DFT results

crystal & space group & system & theory & result \\
\hline
Sr2IrN2 & I4/mmm & (001) surface, 12.4 Å film & r2SCAN+SOC & vacuum work function 1.49 eV \\
CdHg2Te3 & I-4m2 & (100) surface, 9.2 Å film & hybrid DFT (HSE06) & CBM depth below vacuum 4.02 eV \\
Ba4PtAg2 & P-1 & neutral Ag-on-Pt antisite, 35-atom cell & DFT (r2SCAN) & average nearest-neighbor outward relaxation at the defect site 0.161 Å; max. displacement of host atoms 0.175 Å \\
In$_2$CoSc$_3$ & P4/mmm, No. 123 & (110) facet, 9.0 Å film & r2SCAN+rVV10 & surface energy 1.50 J m⁻² \\